Simulation summary

According to r2SCAN + SOC, holes in Se2O5 (space group P21/c) has a thermopower at 300 K for a doping level of 1e+18 cm⁻³ of 644 uV/K, a thermopower at 300 K for a doping level of 1e+19 cm⁻³ of 446 uV/K, a thermopower at 300 K for a doping level of 1e+20 cm⁻³ of 252 uV/K and a thermopower at 300 K for a doping level of 1e+21 cm⁻³ of 86 uV/K. According to r2SCAN + SOC, holes in HgAsP (space group R3m) (remark: The undoped crystal's own electrons and holes change the coefficient by 10 μV/K or more up to 10¹⁸ per cm³ at 600 K and up to 10¹⁹ at 900 K, and the second set's often at heavier doping and lower temperature too. Those values, of which some even have their sign reversed, hang on the gap, and on giving electrons and holes the same relaxation time. r2SCAN usually makes a gap too narrow. HSE06 gives these bands a gap of 0.70 eV) has a thermopower at 300 K for a doping level of 1e+18 cm⁻³ of 531 uV/K, a thermopower at 300 K for a doping level of 1e+19 cm⁻³ of 333 uV/K, a thermopower at 300 K for a doping level of 1e+20 cm⁻³ of 141 uV/K and a thermopower at 300 K for a doping level of 1e+21 cm⁻³ of 24 uV/K. According to r2SCAN + SOC, electrons in Ba2TaN3 (space group C2/c) has a thermopower at 300 K for a doping level of 1e+18 cm⁻³ of -518 uV/K, a thermopower at 300 K for a doping level of 1e+19 cm⁻³ of -322 uV/K, a thermopower at 300 K for a doping level of 1e+20 cm⁻³ of -141 uV/K and a thermopower at 300 K for a doping level of 1e+21 cm⁻³ of -41 uV/K. According to HSE06 + SOC, electrons in CuAlTe2 (space group Pm) has a thermopower at 300 K for a doping level of 1e+18 cm⁻³ of -438 uV/K, a thermopower at 300 K for a doping level of 1e+19 cm⁻³ of -248 uV/K, a thermopower at 300 K for a doping level of 1e+20 cm⁻³ of -97 uV/K and a thermopower at 300 K for a doping level of 1e+21 cm⁻³ of -36 uV/K. According to HSE06 + SOC, electrons in Ca2WO5 (space group C2, monoclinic) has a thermopower at 300 K for a doping level of 1e+18 cm⁻³ of -643 uV/K, a thermopower at 300 K for a doping level of 1e+19 cm⁻³ of -446 uV/K, a thermopower at 300 K for a doping level of 1e+20 cm⁻³ of -256 uV/K and a thermopower at 300 K for a doping level of 1e+21 cm⁻³ of -102 uV/K. According to r2SCAN + SOC, holes in Bi4Te3Se3 (space group R3m, rhombohedral) (remark: The undoped crystal's own electrons and holes change the coefficient by 10 μV/K or more up to 10¹⁹ per cm³ at 300 K, up to 10²⁰ at 600 K and up to 10²⁰ at 900 K, and the second set's often at heavier doping and lower temperature too. Those values, of which some even have their sign reversed, hang on the gap, and on giving electrons and holes the same relaxation time. r2SCAN usually makes a gap too narrow. HSE06 gives these bands a gap of 0.17 eV) has a thermopower at 300 K for a doping level of 1e+18 cm⁻³ of 176 uV/K, a thermopower at 300 K for a doping level of 1e+19 cm⁻³ of 293 uV/K, a thermopower at 300 K for a doping level of 1e+20 cm⁻³ of 132 uV/K and a thermopower at 300 K for a doping level of 1e+21 cm⁻³ of 23 uV/K. At the HSE06 + SOC level, electrons in LiMgAs (space group F-43m, cubic) shows a thermopower at 300 K for a doping level of 1e+18 cm⁻³ of -437 uV/K, a thermopower at 300 K for a doping level of 1e+19 cm⁻³ of -244 uV/K and a thermopower at 300 K for a doping level of 1e+20 cm⁻³ of -86 uV/K. According to HSE06 + SOC, electrons in YAlTiO5 (space group Pbam, orthorhombic) has a thermopower at 300 K for a doping level of 1e+18 cm⁻³ of -549 uV/K, a thermopower at 300 K for a doping level of 1e+19 cm⁻³ of -352 uV/K, a thermopower at 300 K for a doping level of 1e+20 cm⁻³ of -168 uV/K and a thermopower at 300 K for a doping level of 1e+21 cm⁻³ of -50 uV/K.